{"formula": "Al-doped 4H-SiC (N_Al = 10^20.2 cm⁻³, T_growth = 1600 °C, anion share = 1)", "xc": "VASP (PBEsol)", "log10 of the holes per cm³": 19.77, "log10 of the compensating charge per cm³": 16.05, "supersaturation [eV]": 0.0584}